First-principles data

Formula  Space group  Case  experiment  Functional  Result
Hf3ZrTi2Au3Cu3  Cmm2  +1.2% uniaxial strain along [001]  -  DFT-r2SCAN  mean density of states in a window of roughly ±0.4 eV centred on E_F 0.518 states/eV per atom; E_strained − E_unstrained 0.915 meV/atom; stress along the uniaxial loading direction (positive for tension) 1.421 GPa
3R-molybdenum diselenide  -  -  MoSe2 (2H, P63/mmc): smallest direct gap = 1.6 eV  vdW-DF-cx  calculated minimum direct band gap 1.494 eV
Sr3Bi2O8  R-3m  -  -  PET-OMAD-S (machine-learned potential)  minimum optical phonon frequency ω_min at the Γ point (imaginary modes negative) -131.6 cm⁻¹
LaYSe4  C2/m, no. 12  -  -  DFT-HSE06  V/N 28 Å3/atom
Ca2SeH2  P-3m1, no. 164  -  -  DFT-PBEsol  θ_D from the mean sound velocity 415.6 K
MgRhZn  Amm2, no. 38  ε_biax = +1% in the (100) plane  -  DFT-HSE06  V/N 15 Å3/atom
Ba3PCl3  Pm-3m  -  -  DFT-PBEsol  bulk elastic modulus 32 GPa
Y2NiZnSi2  Pmm2  -  -  DFT-r2SCAN  minimum optical phonon frequency ω_min at the Γ point (imaginary modes negative) 110.5 cm⁻¹